{"formula": "In-doped wurtzite AlN with In on 8.33% of cation sites, confined to alternate (0001) planes", "case": "Al₄₄In₄N₄₈ cell at its equilibrium lattice parameters", "xc": "DFT-LDA", "piezoelectrically stiffened longitudinal sound velocity along the c axis [km s⁻¹]": 10.17}